First-principles data

With r2SCAN+rVV10 with HSE06 band edges, we obtain for the cubic SrTe(100)/hexagonal CdS(10-10) interface a valence-band offset (SrTe minus CdS) of 0.673 eV and a conduction-band offset (SrTe minus CdS) of 0.679 eV.

Calculations on P42/mbc PdSe(110) on I-42d CuInSe2(101) with r2SCAN+rVV10 yield a work of separation (WoS) of 0.421 J/m2, a closest atomic contact across the interface of 2.32 Å and an interface dipole of 0.211 eV.

With r2SCAN+rVV10 with HSE06 band edges, we obtain for Pm-3m YZn(110) on Fd-3m C(110) (remark: this method failed a lab check: a barrier's change between two metals on one substrate) an Ec − EF at the interface of 4.39 eV and an EF − Ev at the interface of 0.919 eV.

Calculations on the hexagonal NbB2(10-11)/tetragonal HgCdTe2(100) [zincblende (110)] interface with r2SCAN+rVV10 (remark: this method failed a lab check: work of separation) yield a work of separation (WoS) of 0.886 J/m2.

Calculations on Cd(0001) on Ti-ended Ti3SiC2(0001) (312 MAX structure) with r2SCAN+rVV10 yield an interfacial cleavage energy of 3.06 J/m2, an interfacial work of adhesion (bounded above by 2γ of the metal) of 0.919 J/m2, a wetting angle θ of 0 degrees and a vertical distance across the interface of 2.42 Å.

Calculations on ordered Nb5Sn1.5Ge1.5 [Fmm2] with r2SCAN yield a bulk modulus B0 of 174 GPa.

With r2SCAN, we obtain for Ta3Lu on amorphous Al2O3 (remark: a learned potential made the glass; this method failed a lab check: effective work function on HfO₂) an effective gate work function φm,eff of 3.48 eV.

With r2SCAN, we obtain for LuBi3O6 [R-3] an E_form of -1.86 eV atom⁻¹.

With r2SCAN+rVV10, we obtain for the interface between Rh(001) and NaTaO3(001) (orthorhombic perovskite structure) (remark: this method failed a lab check: a work of adhesion's change between two substrates) an interfacial cleavage energy of 1.44 J/m2, an interfacial work of adhesion (bounded above by 2γ of the metal) of 1.44 J/m2 and a wetting angle θ of 122 degrees.

Calculations on Fm-3m Au(111) on Pbcn Mo2C(010) with r2SCAN+rVV10 yield a work of separation (WoS) of 3.17 J/m2, a closest atomic contact across the interface of 2.21 Å and a work function of Au minus that of Mo2C of 0.770 eV.

Calculations on I4/mmm K2HgO2(110) on P42/mnm TiO2(101), fit 2 with r2SCAN+rVV10 with HSE06 band edges yield a valence-band offset (K2HgO2 minus TiO2) of 0.0271 eV and a conduction-band offset (K2HgO2 minus TiO2) of -0.0607 eV.

With r2SCAN+rVV10, we obtain for the β-TeO3(01-12)/C54 RuAl2(101) interface a work of separation (WoS) of 6.22 J/m2, a closest atomic contact across the interface of 1.76 Å and an interface dipole of 3.05 eV.

With r2SCAN+rVV10, we obtain for I4/mmm In(001) on Fm-3m HfC(100) a work of separation (WoS) of 1.60 J/m2, a closest atomic contact across the interface of 2.37 Å and a work function of In minus that of HfC of -0.248 eV.

With r2SCAN, we obtain for amorphous SiO2/HfO2 with an oxide layer of 50% Mg and 50% Pm (remark: a learned potential made the glass) a Vth shift of -0.406 V, a thickness added by the inserted layer of 2.04 Å and an energy per cation relative to the crystalline oxide of -0.106 eV.

With r2SCAN, we obtain for WSi2 on GaP(110) an interface energy of 1.72 J/m2.

Calculations on P63/mmc Ho(10-10) on Pa-3 FeS2(100) with r2SCAN+rVV10 (remark: this method failed a lab check: work of separation) yield a work of separation (WoS) of 3.42 J/m2.